{"formula": "Mn1 S2 Zn1", "sg": "Cm", "case": "under biaxial strain of -2% in the (010) plane", "xc": "DFT (PBEsol)", "lattice constant a [Å]": 6.359, "lattice constant b [Å]": 3.887, "lattice constant c [Å]": 6.536, "density [g/cm³]": 4.005, "mean distance to the nearest neighbour [Å]": 2.287, "shortest distance from Zn to its first shell of neighbours [Å]": 2.297}
{"formula": "C8 Rb1", "sg": "P6/mmm", "case": "under biaxial strain of -1.5% in the (0001) plane", "xc": "DFT (PBE)", "lattice constant a [Å]": 4.898, "density [g/cm³]": 2.418, "mean distance to the nearest neighbour [Å]": 1.625}